CoMnSi2 (#123)
functional: WC
density of states within about 0.4 eV of the Fermi energy: 0.377 states/eV per atom